Calculations on Hf3Ta2N5 [C2/m] with LAK (remark: doubtful: it includes the strain energy of another functional's geometry) yield an E_f of -1.44 eV/atom.
With rev-vdW-DF2, we obtain for Fe3Au2 [P4/mmm] (remark: doubtful: it includes the strain energy of another functional's geometry) an E_f of 0.17 eV/atom.
With SevenNet-l3i5 (machine-learned potential), we obtain for Ba2AsBr [R-3m] an E_f of -1.66 eV/atom.
With PBEsol, we obtain for Co3AsO8 [R-3m] an E_f of -1.07 eV/atom.
Calculations on ZrVSe4 [P2/m] with vdW-DF (remark: doubtful: it includes the strain energy of another functional's geometry) yield an E_f of -1.01 eV/atom.
With PET-OMat-S (machine-learned potential), we obtain for BaAu2Pb2 [P21/m] an E_f of -0.47 eV/atom.
Calculations on U2Zr [P6/mmm] with r2SCAN yield an E_f of 0.13 eV/atom.
With LDA, we obtain for LiYbAu2P2 [P-3m1] (remark: doubtful: differences from other cells or methods may come from unequal k-meshes, smearings or other settings) an E_f of -0.77 eV/atom.
Calculations on pentacopper silicide [P-62m] with MACE-MPA-0 (machine-learned potential) yield an E_f of -0.06 eV/atom.
Calculations on Sr2NiO3F [P4/nmm] with r2SCAN+rVV10 yield an E_f of -2.68 eV/atom.
Calculations on TaPt2Pd [Pmmn] with PBEsol yield an E_f of -0.71 eV/atom.
With r2SCAN+rVV10, we obtain for CuNi2In [I-4m2] (remark: doubtful: it includes the strain energy of another functional's geometry) an E_f of -0.03 eV/atom.